Task: estimate the DFT-PBEsol result for Si<sub>2</sub>GeO<sub>6</sub> (space group C222) (remark: doubtful: the cell and its end members may not have kept one structure).
Answer: mixing energy relative to SiO<sub>2</sub> and GeO<sub>2</sub> in the P6222 structure 3.257 meV/atom